First-principles data

Within PBEsol+SOC, the Hf-Ru-Fe compound HfRuFe4 (space group F-43m) is found to have a density of electronic states g(E) within roughly 0.2 eV on either side of the Fermi level of 1.121 states/eV per atom, a maximum atom-resolved spin moment of 2.206 Bohr magnetons and a maximum absolute m_orb over all atomic sites of 0.063 Bohr magnetons. Within DFT-PBEsol, B2NAs (space group P-4m2) (at 7.5 GPa) (remark: without LO-TO splitting) is found to have an ω_max(Γ) of 858 1/cm. Within r²SCAN+D3(BJ), the magnesium cadmium zinc oxide Mg2CdZnO4 (space group I-42m) (+0.8% biaxial strain in the (001) plane) is found to have a mean atomic volume of 12.7 Å3/atom. Within SCAN, In4PTe3 (space group Pm-3m) is found to have a density of electronic states g(E) within roughly 0.4 eV on either side of the Fermi level of 0.310 states/eV per atom. Cd3AsClI2 (space group Pm) (on the lattice of Cd3SbClI2) was studied in HSE12s, where its computed E_gap equals 1.61 eV. InGaAsSb (space group P4mm) (-0.75% biaxial strain in the (001) plane) was studied in optPBE-vdW, where its density of electronic states g(E) within roughly 0.2 eV on either side of the Fermi level equals 0.382 states/eV per atom, its mean magnitude of the group velocity on the Fermi surface equals 7.603 10⁵ m/s, its energy relative to the unstrained structure equals 0.720 meV atom⁻¹ and its average of the two in-plane principal stresses (tension taken as positive) equals -0.549 GPa. Within GLLB-SC, Pb5Te3SSe (space group Cm) is found to have a computed E_gap of 1.45 eV. the zinc lead oxide Zn2PbO4 (space group Fd-3m) was studied in hybrid DFT (HSE06), where its mean atomic volume equals 12.1 Å3/atom. Within DFT (r2SCAN), the magnesium vanadium oxide Mg3V2O8 (space group Cmce) is found to have a lowest zone-center optical phonon frequency (negative if imaginary) of 143.8 1/cm, an average electronic part of the relative permittivity of 3.559 and an isotropically averaged refractive index n(λ → ∞) of 1.887. Within PET-MAD-S 1.6 (machine-learned potential), the cadmium mercury telluride CdHg6Te7 (space group R3m) is found to have a mean atomic volume of 35.5 Å3/atom. Within DFT (r2SCAN), the magnesium antimonide MgSb2 (space group Pna2_1) is found to have a mean atomic volume of 36.1 Å3/atom. Within hybrid DFT (HSE06), the Hf-Au-Rh compound Hf2Au3Rh (space group P4mm) is found to have a density of electronic states g(E) within roughly 0.2 eV on either side of the Fermi level of 0.324 states/eV per atom.